Calculated properties

Within DFT (r2SCAN), Zn5Pt6Mg (No. 71) is found to have an electrons per atom (filled shells, Pt 5d) of 9.3, a band centre from the Fermi level (filled shells, Pt 5d) of -3.36 eV, an electrons per atom (filled shells, Zn 3d) of 10 and a band centre from the Fermi level (filled shells, Zn 3d) of -7.38 eV.
Ga3V2Hf3 (No. 193) was studied in DFT (r2SCAN), where its electrons per atom (filled shells, Ga 4p) equals 2.6 and its band centre from the Fermi level (filled shells, Ga 4p) equals -2.34 eV.
Cd3SrCl8 (No. 166) was studied in r²SCAN+rVV10, where its electrons per atom (filled shells, Cd 4d) equals 10, its band centre from the valence band top (filled shells, Cd 4d) equals -6.41 eV, its electrons per atom (filled shells, Cl 3p) equals 5.7 and its band centre from the valence band top (filled shells, Cl 3p) equals -1.30 eV.
ZnLa7 (No. 225) was studied in DFT (r2SCAN), where its electrons per atom (filled shells, La 5d) equals 2.4, its band centre from the Fermi level (filled shells, La 5d) equals -0.94 eV, its electrons per atom (filled shells, La 4f) equals 0.1, its band centre from the Fermi level (filled shells, La 4f) equals -0.61 eV, its electrons per atom (filled shells, Zn 3d) equals 10 and its band centre from the Fermi level (filled shells, Zn 3d) equals -6.82 eV.
Ag5Bi2F12 (C2/m) was studied in DFT (r2SCAN), where its electrons per atom (filled shells, F 2p) equals 5.6 and its band centre from the valence band top (filled shells, F 2p) equals -3.32 eV.
Within r²SCAN+rVV10, AcTlI (No. 166) is found to have an electrons per atom (filled shells, Tl 6s) of 1.2, a band centre from the valence band top (filled shells, Tl 6s) of -6.74 eV, an electrons per atom (filled shells, Tl 6p) of 2.1, an electrons per atom (filled shells, Ac 6d) of 2.0, an electrons per atom (filled shells, Ac 5f) of 0.3 and a band centre from the valence band top (filled shells, Ac 5f) of -3.09 eV.
Within DFT (r2SCAN), CoBa3N3 (No. 176) is found to have an electrons per atom (filled shells, Ba 5p) of 5.9, a band centre from the Fermi level (filled shells, Ba 5p) of -13.22 eV, an electrons per atom (filled shells, Co 3d) of 7.1, a band centre from the Fermi level (filled shells, Co 3d) of -3.63 eV, an electrons per atom (filled shells, N 2p) of 4.4 and a band centre from the Fermi level (filled shells, N 2p) of -2.61 eV.
SnZnNiCo (No. 216) was studied in DFT (r2SCAN), where its electrons per atom (filled shells, Sn 5s) equals 1.5, its band centre from the Fermi level (filled shells, Sn 5s) equals -8.90 eV, its electrons per atom (filled shells, Sn 5p) equals 3.4 and its band centre from the Fermi level (filled shells, Sn 5p) equals -4.46 eV.
Sr2Ir4ZnSb3 (P-4m2) was studied in DFT (r2SCAN), where its electrons per atom (filled shells, Sb 5p) equals 3.6 and its band centre from the Fermi level (filled shells, Sb 5p) equals -4.30 eV.
Within DFT (r2SCAN), SnCoHo (No. 62) is found to have an electrons per atom (filled shells, Ho 5d) of 2.3, a band centre from the Fermi level (filled shells, Ho 5d) of -2.25 eV, an electrons per atom (filled shells, Co 3d) of 7.8, a band centre from the Fermi level (filled shells, Co 3d) of -2.15 eV, an electrons per atom (filled shells, Sn 5s) of 1.3 and a band centre from the Fermi level (filled shells, Sn 5s) of -7.99 eV.
Sn2La6CO (No. 225) was studied in DFT (r2SCAN), where its electrons per atom (filled shells, Sn 5p) equals 3.0, its band centre from the Fermi level (filled shells, Sn 5p) equals -1.99 eV, its electrons per atom (filled shells, C 2p) equals 3.0, its band centre from the Fermi level (filled shells, C 2p) equals -2.05 eV, its electrons per atom (filled shells, O 2p) equals 4.7 and its band centre from the Fermi level (filled shells, O 2p) equals -5.22 eV.
ScPd2Au (P4/mmm) was studied in DFT (r2SCAN), where its electrons per atom (filled shells, Sc 3d) equals 1.7, its band centre from the Fermi level (filled shells, Sc 3d) equals -3.65 eV, its electrons per atom (filled shells, Pd 4d) equals 9.3, its band centre from the Fermi level (filled shells, Pd 4d) equals -3.72 eV, its electrons per atom (filled shells, Au 5d) equals 9.6 and its band centre from the Fermi level (filled shells, Au 5d) equals -5.62 eV.
Within r²SCAN+rVV10, MgBaK2Sb2 (No. 26) is found to have an electrons per atom (filled shells, Sb 5p) of 4.9 and a band centre from the valence band top (filled shells, Sb 5p) of -1.10 eV.
Within DFT (r2SCAN), Al5Sr3Ba2Ge (No. 187) is found to have an electrons per atom (filled shells, Ba 5p) of 5.9, a band centre from the Fermi level (filled shells, Ba 5p) of -14.36 eV, an electrons per atom (filled shells, Al 3p) of 2.6, a band centre from the Fermi level (filled shells, Al 3p) of -2.32 eV, an electrons per atom (filled shells, Ge 4s) of 1.8 and a band centre from the Fermi level (filled shells, Ge 4s) of -7.31 eV.
β-Sr2CrO4 (Pna21) was studied in r²SCAN+U, where its electrons per atom (filled shells, Cr 3d) equals 4.0, its band centre from the valence band top (filled shells, Cr 3d) equals -3.67 eV, its electrons per atom (filled shells, O 2p) equals 5.1 and its band centre from the valence band top (filled shells, O 2p) equals -3.50 eV.
Within DFT (r2SCAN), RhMgY4 (No. 216) is found to have an electrons per atom (filled shells, Y 4d) of 2.1, a band centre from the Fermi level (filled shells, Y 4d) of -1.34 eV, an electrons per atom (filled shells, Rh 4d) of 8.4 and a band centre from the Fermi level (filled shells, Rh 4d) of -2.64 eV.
InTlSiF6 (No. 156) was studied in DFT (r2SCAN), where its electrons per atom (filled shells, In 5p) equals 0.4, its band centre from the valence band top (filled shells, In 5p) equals -4.24 eV, its electrons per atom (filled shells, Si 3p) equals 0.7, its band centre from the valence band top (filled shells, Si 3p) equals -6.20 eV, its electrons per atom (filled shells, F 2p) equals 5.6 and its band centre from the valence band top (filled shells, F 2p) equals -4.13 eV.
sodium indate (NaInO2) (No. 166) was studied in DFT (r2SCAN), where its electrons per atom (filled shells, In 5s) equals 0.6, its band centre from the valence band top (filled shells, In 5s) equals -4.13 eV, its electrons per atom (filled shells, In 5p) equals 0.8, its band centre from the valence band top (filled shells, In 5p) equals -2.44 eV, its electrons per atom (filled shells, O 2p) equals 5.1 and its band centre from the valence band top (filled shells, O 2p) equals -1.45 eV.
C15H10ClNO (No. 2) was studied in r²SCAN+rVV10, where its electrons per atom (filled shells, C 2p) equals 2.8, its band centre from the valence band top (filled shells, C 2p) equals -4.65 eV, its electrons per atom (filled shells, H 1s) equals 0.7, its band centre from the valence band top (filled shells, H 1s) equals -5.73 eV, its electrons per atom (filled shells, O 2p) equals 4.0 and its band centre from the valence band top (filled shells, O 2p) equals -5.32 eV.
Within DFT (r2SCAN), ULi4K2O6 (No. 164) is found to have an electrons per atom (filled shells, O 2p) of 4.9 and a band centre from the valence band top (filled shells, O 2p) of -1.84 eV.
NiZrHfSi2 (No. 12) was studied in DFT (r2SCAN), where its electrons per atom (filled shells, Si 3p) equals 3.0 and its band centre from the Fermi level (filled shells, Si 3p) equals -3.71 eV.
In2ZnSr4 (No. 166) was studied in DFT (r2SCAN), where its electrons per atom (filled shells, Zn 3d) equals 10, its band centre from the Fermi level (filled shells, Zn 3d) equals -7.09 eV, its electrons per atom (filled shells, In 5s) equals 1.7, its band centre from the Fermi level (filled shells, In 5s) equals -5.08 eV, its electrons per atom (filled shells, In 5p) equals 3.5 and its band centre from the Fermi level (filled shells, In 5p) equals -0.84 eV.
PdIr5 (No. 65) was studied in DFT (r2SCAN), where its electrons per atom (filled shells, Ir 5d) equals 7.8, its band centre from the Fermi level (filled shells, Ir 5d) equals -3.85 eV, its electrons per atom (filled shells, Pd 4d) equals 9.1 and its band centre from the Fermi level (filled shells, Pd 4d) equals -3.99 eV.
Ac2CeK3O6 (No. 12) was studied in r²SCAN+U, where its electrons per atom (filled shells, Ac 6d) equals 1.1, its band centre from the valence band top (filled shells, Ac 6d) equals -4.11 eV, its electrons per atom (filled shells, Ac 5f) equals 0.4, its band centre from the valence band top (filled shells, Ac 5f) equals -3.54 eV, its electrons per atom (filled shells, O 2p) equals 4.9 and its band centre from the valence band top (filled shells, O 2p) equals -3.68 eV.
BaSrCu2Sb2 (P-3m1) was studied in r²SCAN+rVV10, where its electrons per atom (filled shells, Sb 5p) equals 4.7 and its band centre from the Fermi level (filled shells, Sb 5p) equals -2.82 eV.
Within DFT (r2SCAN), Ta3Si2 (No. 127) is found to have an electrons per atom (filled shells, Ta 5d) of 4.2, a band centre from the Fermi level (filled shells, Ta 5d) of -3.14 eV, an electrons per atom (filled shells, Si 3p) of 2.9 and a band centre from the Fermi level (filled shells, Si 3p) of -4.75 eV.
Within r²SCAN+rVV10, GaGeTe3 (Cmc21) is found to have an electrons per atom (filled shells, Te 5s) of 1.8, a band centre from the Fermi level (filled shells, Te 5s) of -10.95 eV, an electrons per atom (filled shells, Te 5p) of 4.1 and a band centre from the Fermi level (filled shells, Te 5p) of -2.50 eV.
In6ZnK (No. 123) was studied in DFT (r2SCAN), where its electrons per atom (filled shells, K 3p) equals 6.0, its band centre from the Fermi level (filled shells, K 3p) equals -15.22 eV, its electrons per atom (filled shells, Zn 3d) equals 10, its band centre from the Fermi level (filled shells, Zn 3d) equals -7.72 eV, its electrons per atom (filled shells, In 5s) equals 1.2 and its band centre from the Fermi level (filled shells, In 5s) equals -5.57 eV.
Within r²SCAN+U+rVV10, WLiKBr6 (No. 163) is found to have an electrons per atom (filled shells, K 3p) of 6.0, a band centre from the valence band top (filled shells, K 3p) of -12.47 eV, an electrons per atom (filled shells, W 5d) of 4.3, an electrons per atom (filled shells, Br 4p) of 5.5 and a band centre from the valence band top (filled shells, Br 4p) of -2.02 eV.
AlCu2S3 (No. 9) was studied in DFT (r2SCAN), where its electrons per atom (filled shells, Cu 3d) equals 9.6, its band centre from the Fermi level (filled shells, Cu 3d) equals -2.17 eV, its electrons per atom (filled shells, Al 3p) equals 1.6, its electrons per atom (filled shells, S 3p) equals 4.8 and its band centre from the Fermi level (filled shells, S 3p) equals -3.80 eV.
Ir4EuB4 (No. 86) was studied in DFT (r2SCAN), where its electrons per atom (filled shells, Eu 5d) equals 1.7, its band centre from the Fermi level (filled shells, Eu 5d) equals -4.10 eV, its electrons per atom (filled shells, Eu 4f) equals 6.7, its band centre from the Fermi level (filled shells, Eu 4f) equals -0.50 eV, its electrons per atom (filled shells, Ir 5d) equals 7.8 and its band centre from the Fermi level (filled shells, Ir 5d) equals -4.03 eV.
Co3Hf2Sc2 (No. 166) was studied in DFT (r2SCAN), where its electrons per atom (filled shells, Sc 3d) equals 1.9, its band centre from the Fermi level (filled shells, Sc 3d) equals -2.03 eV, its electrons per atom (filled shells, Hf 5d) equals 3.1, its band centre from the Fermi level (filled shells, Hf 5d) equals -2.10 eV, its electrons per atom (filled shells, Co 3d) equals 7.9 and its band centre from the Fermi level (filled shells, Co 3d) equals -2.06 eV.